DFT results

r²SCAN+rVV10 gives R-3m Ge4As2Te7(0001) on I4/mmm Sr4P2O(101) a work of separation W_sep of 0.647 J m-2, a shortest distance across the interface of 2.54 Å and an interfacial dipole of 1.94 eV.